Calculated properties

Formula	Symmetry	Case	Functional	Remark	Result
As in place of one Si atom in the top plane of the Si-terminated MnP-type RhSi(011) surface	-	axes b < a < c	rev-vdW-DF2	this method missed its lab check on pure metals	substitutional incorporation energy (As source: gaseous AsH₃ minus 3/2 H₂, Si sink: crystalline Si) -0.83 eV; segregation energy ΔE_seg referenced to a like site 4.2 Å beneath the surface (negative values favour this site) -0.73 eV
HfZrO₄ (hafnium zirconate)	No. 7	Sb_Hf, polar orthorhombic phase, Hf and Zr in alternate (001) planes, charge -2, spin 1/2, about C1 symmetry, nucleus: Sb with 5 O at 2.04 to 2.45 Å, part of the defect, 3.32 Å from the atom with the most spin	PBEsol on HSE06 geometries	this charge is never the stable one; a lower, rearranged state exists; the isotropic part lacks core polarization; in a test radical the isotropic part was over 25% off the all-electron value	isotropic HFCC a_iso of antimony-121 256 MHz; b(¹²¹Sb) (hyperfine convention A∥ = a + 2b) 41.2 MHz
H interstitial in a TiN(001)/amorphous Al₂O₃/TiN(001) stack	-	3.6 Å inside the electrode from interface 2, 8.6×10¹³ per cm²	DFT-PBEsol	one site in one model	QTAIM atomic charge of H 0.20 e
amorphous In-Ga-Zn oxide (In:Ga:Zn = 4:1:1)	-	In atom (bonded to 5 O at 2.04 to 2.47 Å), defect-free, quenched sample 2	LAK on r2SCAN geometries	such values missed their lab check, which had only other elements; a learned potential made the glass	¹¹⁵In quadrupole coupling C_Q (eQV_zz/h) 261 MHz
hydroxylated wurtzite ZnO(0001) (5.6 bridging OH/nm²)	-	Al atom (in C2H6Al; bonded to 2 C, and to 2 O of the surface) of reacted AlMe2Cl (split into C2H6Al (on O) and Cl (on Zn)), coverage 0.92 per nm²	HSE06 ΔSCF on r2SCAN+rVV10 geometries	its lab check passed, but had no case like this; the slab has an unscreened polarization field; the slab's own field lowers the top's lines by roughly 0.2 eV against the substrate's; its calibration, in a metal, may not carry over; other products may be lower	Al 2p3/2 core-electron binding energy (CEBE) from the adsorbate-free substrate's vacuum level on a scale anchored to one measured line 75.83 eV
EI fragmentation pathway BN + e⁻ → N⁺ + B + 2e⁻ (gas phase)	-	parent molecule: boron mononitride	CCSD(T)//ωB97X-D3(BJ)	not checked against measurements	thermodynamic energy threshold E_thr at 0 K 18.83 eV
amorphous In-Zn mixed oxide with a molar In-to-Zn ratio of 2:1	-	In atom (with a share of the trapped electrons; neighbours O at 2.03, 2.18, 2.18 and 2.39 Å; nearest metal In at 2.83 Å; 1.65 Å from the defect) at an O vacancy (charge 0; the missing O was bonded to 3 In; nearest metals In at 1.6 Å, In at 2.0 Å, In at 2.3 Å, In at 3.6 Å and In at 3.6 Å)	LAK ΔSCF on r2SCAN geometries	not checked against measurements; a learned potential made the glass; it may ionize in a larger cell	ΔEB(In 3d) with respect to the pristine-film In average -0.59 eV
hydroxylated m-ZrO₂(1̄11), bridging OH coverage 4.5 nm⁻²	-	reaction [C4H8O]H* + Hf(NMe2)4 → [C4H8O]Hf(NMe2)3* + HNMe2 (Hf(NMe2)4 = tetrakis(dimethylamido)hafnium) at a full inhibitor layer of butanal (bound by butanal + H* → C4H9O*; 3.0 per nm²), less one molecule per cell,, 1.33 nm² cell, gas at 10 Pa	transition-state theory on rev-vdW-DF2//r2SCAN+rVV10	not checked against measurements; an unconfirmed saddle; with estimated vibrations	log10 k_fwd (k_fwd in s⁻¹, adsorbed reactant) at 250 °C 4.5